Simulation summary

Formula & Symmetry & Theory & Result \\
\hline
VIrPtZn & P4mm, no. 99 & r²SCAN & occupation n_3d per V atom 3.8; DOS-weighted average of E − E$_F$ over occupied V 3d states -2.53 eV; occupation n_5d per Ir atom 8.1; DOS-weighted average of E − E$_F$ over occupied Ir 5d states -3.37 eV; occupation n_5d per Pt atom 9.1; DOS-weighted average of E − E$_F$ over occupied Pt 5d states -3.90 eV \\
Ni$_2$S & C2/c, no. 15 & r²SCAN & occupation n_3d per Ni atom 8.9; DOS-weighted average of E − E$_F$ over occupied Ni 3d states -2.18 eV; occupation n_3p per S atom 4.6; DOS-weighted average of E − E$_F$ over occupied S 3p states -6.45 eV \\